r2SCAN run on Na₂LaNiGa₂Al₁₉O₃₅ in P-1 finished: magnetic moment per atom = 0.0 μB/atom
r2SCANh run on Cu16InB15Se16S16 in P1 finished: magnetic moment per atom = 0.0 μB/atom
r2SCAN+rVV10 run on LaPtCd₂ in Cmcm finished: magnetic moment per atom = 0.0 μB/atom
r2SCAN run on CuAg₃Au₃Ga₂ in P-62m finished: magnetic moment per atom = 0.0 μB/atom